Calculations on the reaction CHOH* → CH* + OH* on Al-terminated γ-TiAl(110) with r2SCAN+rVV10//rev-vdW-DF2 (remark: the same calculation in rev-vdW-DF2 missed its lab check; the slab's lower magnetic state isn't used) yield a reaction barrier measured from the adsorbed reactant of 0.03 eV.

Calculations on the surface reaction SiCl$_2$F$_2$* → SiClF$_2$* + Cl* on the Si-terminated IrSi(011) surface (axes b < a < c) with r2SCAN+rVV10//rev-vdW-DF2 (remark: the same calculation in rev-vdW-DF2 missed its lab check) yield a reaction barrier measured from the adsorbed reactant of 0.69 eV and an energy of the activated complex relative to the reactant in the gas phase of 0.23 eV.

Calculations on BNB* → BN* + B* on Ru(10$\bar{1}$5) with rev-vdW-DF2 (remark: this method missed its lab check) yield a reaction barrier measured from the adsorbed reactant of 1.20 eV.

With optB88-vdW//rev-vdW-DF2, we obtain for *CH$_3$N → *CH$_3$ + *N on C54-TiSi$_2$(111) (Si-terminated) (remark: the same calculation in rev-vdW-DF2 missed its lab check) a reaction barrier measured from the adsorbed reactant of 1.53 eV.

With r2SCAN+rVV10//rev-vdW-DF2, we obtain for the reaction CHCN* → CH* + CN* on Ni(111) (remark: the same calculation in rev-vdW-DF2 missed its lab check) a reaction barrier measured from the adsorbed reactant of 0.77 eV.

With r2SCAN+rVV10//rev-vdW-DF2, we obtain for the reaction CH3CH(C)NC(CH3)N* → CH3C(N)N* + CH3CHC* on Co(0001) (remark: the same calculation in rev-vdW-DF2 missed its lab check) a reaction barrier measured from the adsorbed reactant of 0.47 eV.

With RPBE//rev-vdW-DF2, we obtain for the reaction Br2* → 2 Br* on Si-terminated tetragonal MoSi2(112) (remark: the path may rise further; only an estimate, as no saddle converged) a reaction barrier measured from the adsorbed reactant of 0.03 eV and an energy of the activated complex relative to the reactant in the gas phase of -0.98 eV.

With rev-vdW-DF2, we obtain for the reaction SiBrCl* → SiBr* + Cl* on Si-terminated TiSi(210) (axes b < c < a) (remark: this method missed its lab check) a reaction barrier measured from the adsorbed reactant of 0.15 eV.

Calculations on CH$_2$CO* → CHCO* + H* on Mo(110) with RPBE//rev-vdW-DF2 yield a reaction barrier measured from the adsorbed reactant of 0.52 eV and an energy of the activated complex relative to the reactant in the gas phase of -1.33 eV.

With RPBE//rev-vdW-DF2, we obtain for splitting of cyclo[CH(SiCl$_2$)CHCHCHCH]* into cyclopentadienyl* and SiCl$_2$* on CsCl-type RuSi(110) with mixed Ru/Si termination a reaction barrier measured from the adsorbed reactant of 0.86 eV.

With r2SCAN+rVV10//rev-vdW-DF2, we obtain for the reaction TiCp(NH)Cl* → TiCpCl* + NH* on N/Ti-terminated TiN(100) (remark: the same calculation in rev-vdW-DF2 missed its lab check) a reaction barrier measured from the adsorbed reactant of 2.38 eV.

With RPBE//rev-vdW-DF2, we obtain for dissociation of adsorbed SiClF$_3$ into SiClF$_2$* and F* on Si-terminated TaSi$_2$(10$\bar{1}$2) (remark: the saddle is mainly another motion than the bond's breaking; the reactant is unbound in this method, so this means little) a reaction barrier measured from the adsorbed reactant of 1.01 eV.

With r2SCAN+rVV10//rev-vdW-DF2, we obtain for the splitting of adsorbed CH$_3$CCHCCH$_3$ into adsorbed CH$_3$CCHCCH$_2$ and one hydrogen adatom on the Al-terminated (001) face of theta-phase CuAl$_2$ precovered with oxygen at an areal density of 10.9 atoms/nm² (1.46 nm² of surface per periodic cell) (remark: the same calculation in rev-vdW-DF2 missed its lab check on clean surfaces' barriers; the surface itself rearranges; the layer has a lower arrangement that the search missed; the barrier may be too high, as the path starts above the reactants' lowest state; the layer rearranges into a higher form than its reference, and a lower one may exist; may include a further rebuilding of the surface) a reaction barrier measured from the adsorbed reactant of 1.76 eV.

Calculations on CH$_3$CHNH* → CH$_3$CNH* + H* on Rh(111) with rev-vdW-DF2 (remark: this method missed its lab check) yield a reaction barrier measured from the adsorbed reactant of 0.37 eV and an energy of the activated complex relative to the reactant in the gas phase of -1.26 eV.

Calculations on the bond-breaking step that turns adsorbed CHCNCH into adsorbed CHNCC plus hydrogen adatom on Al/Co-terminated CoAl(110) with r2SCAN+rVV10//rev-vdW-DF2 (remark: the same calculation in rev-vdW-DF2 missed its lab check; the slab's lower magnetic state isn't used) yield a reaction barrier measured from the adsorbed reactant of 1.23 eV.

Calculations on the ring-opening step cyclo[CCCHCHCH]* → CCHCHCHC* on Al/Sc-terminated Al$_3$Sc(111) with optB88-vdW//rev-vdW-DF2 (remark: the same calculation in rev-vdW-DF2 missed its lab check) yield a reaction barrier measured from the adsorbed reactant of 1.13 eV.

With RPBE//rev-vdW-DF2, we obtain for CNH* → NH* + C* on Ni/Si-terminated NiSi(111) a reaction barrier measured from the adsorbed reactant of 1.49 eV.

With r2SCAN+rVV10//rev-vdW-DF2, we obtain for the reaction H2* → 2 H* on Co/Si-terminated CoSi2(110) (remark: the same calculation in rev-vdW-DF2 missed its lab check) a reaction barrier measured from the adsorbed reactant of 0.20 eV and an energy of the activated complex relative to the reactant in the gas phase of -0.33 eV.

Calculations on dissociation of adsorbed Ta(CH$_3$)$_2$ into Ta(CH$_2$)(CH$_3$)* and H* on Al-terminated Al$_3$Ta(110) with rev-vdW-DF2 (remark: this method missed its lab check; the barrier may be too low, as DFT didn't follow the whole path) yield a reaction barrier measured from the adsorbed reactant of 0.59 eV.

With r2SCAN+rVV10//rev-vdW-DF2, we obtain for the bond-breaking step that turns adsorbed CH$_3$CCCCH$_3$ into adsorbed CH$_3$CCCCH$_2$ plus hydrogen adatom on Al/Rh-terminated RhAl(110) (remark: the same calculation in rev-vdW-DF2 missed its lab check) a reaction barrier measured from the adsorbed reactant of 0.72 eV.

Calculations on the bond-breaking step that turns adsorbed NCH$_2$CHN into adsorbed CH$_2$CHN plus nitrogen adatom on Al/Ni-terminated NiAl(110) with RPBE//rev-vdW-DF2 yield a reaction barrier measured from the adsorbed reactant of 1.34 eV.

Calculations on the reaction SiH$_2$I(a) → SiH$_2$(a) + I(a) on δ-Ni$_2$Si(100), Ni termination, b < a < c axis convention with RPBE//rev-vdW-DF2 (remark: a pose with a barely broken bond is lower) yield a reaction barrier measured from the adsorbed reactant of 0.44 eV.

With rev-vdW-DF2, we obtain for H$_2$O* → OH* + H* on Ir(111) precovered with 9.7 O/nm² (1.03 nm² of surface per periodic cell) (remark: this method missed its lab check on clean surfaces' barriers; the layer rearranges into a higher form than its reference, and a lower one may exist; the search may have missed a lower arrangement of the layer) a reaction barrier measured from the adsorbed reactant of 1.25 eV, a reverse activation energy relative to the separately adsorbed products of 0.27 eV, an energy of the activated complex relative to the reactant in the gas phase of 0.93 eV and a difference in gas-referenced transition-state energy between the covered and clean surfaces (covered − clean) of 0.67 eV.

Calculations on the reaction Al(N(CH3)2)2(Me-amd)* → Al(N(CH3)2)(Me-amd)* + N(CH3)2* on Al-terminated RuAl(100) (Me-amd: N,N'-dimethylacetamidinate) with optB88-vdW//rev-vdW-DF2 (remark: the same calculation in rev-vdW-DF2 missed its lab check) yield a reaction barrier measured from the adsorbed reactant of 0.97 eV and an energy of the activated complex relative to the reactant in the gas phase of -2.03 eV.